First-principles data

Boltzmann equation in r²SCAN+rVV10 predicts that ScInS3 (Cmc21) has a share of the lattice thermal conductivity that is tunnelling between modes at 300 K by the Boltzmann equation in r2SCAN of 2.24 %, a ratio of the best direction's lattice thermal conductivity to the worst's at 300 K by the Boltzmann equation in r2SCAN of 6.01, a lattice thermal conductivity in its worst direction at 300 K by the Boltzmann equation in r2SCAN of 1.39 W/(m K), a mean width of the phonons, as a share of their frequency, at 300 K by the Boltzmann equation in r2SCAN of 1.80 % and a mean lattice thermal conductivity in r2SCAN with dispersion forces at 300 K of 5.23 W/(m K).